Simulation summary

| Crystal | Space group | Case | Functional | Remark | C offset from the closest perfect-lattice Pt site [angstrom] |
|---|---|---|---|---|---|
| platinum dialuminide | Fm-3m | additional atom of carbon, on a Pt site, having kicked out the Pt atom | r²SCAN | another form has nearly the same energy | 0.65 |